Simulation summary

When the reaction CH3O* → HCHO* + H* on Si/Ti-terminated C54-TiSi2(131) (axes a < b < c) is calculated with harmonic transition-state theory on rev-vdW-DF2 (remark: this method missed its lab check on barriers; the surface itself rearranges; the barrier may be too low, as DFT didn't follow the whole path), the log10(kf/s⁻¹) at 200 °C is -1.9, the log10(kf/s⁻¹) at 300 °C is 0.4, the log10(kf/s⁻¹) at 400 °C is 2.0 and the common logarithm of the rate constant of the back reaction in s⁻¹ per site, at 300 °C and unit coverages is 5.0. When the elementary step SiCl(CH₃)₃* + * → Si(CH₃)₃* + Cl* on Ir(111) is calculated with harmonic transition-state theory on RPBE//rev-vdW-DF2 (remark: the reactant is unbound in this method, so this means little), the log10(kf/s⁻¹) at 200 °C is 0.8, the log10(kf/s⁻¹) at 300 °C is 2.7 and the log10(kf/s⁻¹) at 400 °C is 4.1. When the elementary step CHCHCHCHCCHC* + * → CCHCHCHCCHC* + H* on Rh(111) is calculated with harmonic transition-state theory on optB88-vdW//rev-vdW-DF2 (remark: the same calculation in rev-vdW-DF2 missed its lab check on barriers), the log10(kf/s⁻¹) at 200 °C is 8.8, the log10(kf/s⁻¹) at 300 °C is 9.6, the log10(kf/s⁻¹) at 400 °C is 10.2 and the common logarithm of the rate constant of the back reaction in s⁻¹ per site, at 300 °C and unit coverages is 7.8. When surface decomposition of CH₃N(CH₂)CHCH(CH₃)O* to CH₃CH(O)CHN(CH₂)CH₂* + H* on the Si termination of NiSi₂(111) is calculated with harmonic transition-state theory on rev-vdW-DF2 (remark: this method missed its lab check on barriers; the barrier may be too low, as DFT didn't follow the whole path), the log10(kf/s⁻¹) at 200 °C is 4.3, the log10(kf/s⁻¹) at 300 °C is 5.7, the log10(kf/s⁻¹) at 400 °C is 6.7 and the common logarithm of the rate constant of the back reaction in s⁻¹ per site, at 300 °C and unit coverages is 5.7.